Simulation summary

## W2IrRh3Al2 [I4mm]
RPA@r²SCAN results
WRh2Al–WIr2Al mixing energy (P4/mmm endmembers as reference): -12.47 meV per atom